hexagonal GdNiZn (P-62m, no. 189) by DFT (r2SCAN) => Zn 3d electron count per atom (filled states) 9.9, occupied Zn 3d band center relative to the Fermi level -7.20 eV
Li2Pd3Ge (P-3m1) by DFT (r2SCAN) => Pd 4d electron count per atom (filled states) 9.4, occupied Pd 4d band center relative to the Fermi level -3.32 eV, Ge 4s electron count per atom (filled states) 1.4, occupied Ge 4s band center relative to the Fermi level -9.57 eV, Ge 4p electron count per atom (filled states) 3.0, occupied Ge 4p band center relative to the Fermi level -4.08 eV
NiHf8Te6 (Pmmn) by DFT (r2SCAN) => Te 5p electron count per atom (filled states) 4.3, occupied Te 5p band center relative to the Fermi level -3.83 eV
orthorhombic Ca2YAgAu2In3 (Amm2, no. 38) by DFT (r2SCAN) => Y 4d electron count per atom (filled states) 2.1, occupied Y 4d band center relative to the Fermi level -2.42 eV, Ag 4d electron count per atom (filled states) 9.7, occupied Ag 4d band center relative to the Fermi level -5.40 eV, Au 5d electron count per atom (filled states) 9.7, occupied Au 5d band center relative to the Fermi level -4.93 eV
trigonal Zr3SnCN (P-3m1, no. 164) by DFT (r2SCAN) => C 2p electron count per atom (filled states) 3.3, occupied C 2p band center relative to the Fermi level -3.30 eV, N 2p electron count per atom (filled states) 4.1, occupied N 2p band center relative to the Fermi level -5.19 eV
CaPd6Au6 (Immm) by DFT (r2SCAN) => Pd 4d electron count per atom (filled states) 9.4, occupied Pd 4d band center relative to the Fermi level -2.43 eV, Au 5d electron count per atom (filled states) 9.8, occupied Au 5d band center relative to the Fermi level -3.91 eV
CoTi3Te6 (R-3) by DFT (r2SCAN) => Te 5p electron count per atom (filled states) 4.4, occupied Te 5p band center relative to the Fermi level -3.29 eV
AmSb5O12 (R-3m) by DFT (r2SCAN) => Am 6d electron count per atom (filled states) 1.0, barycentre of the filled part of the Am 6d band referenced to the valence band edge Ev -4.08 eV, Am 5f electron count per atom (filled states) 6.2, barycentre of the filled part of the Am 5f band referenced to the valence band edge Ev -0.70 eV, Sb 5s electron count per atom (filled states) 1.0, barycentre of the filled part of the Sb 5s band referenced to the valence band edge Ev -7.78 eV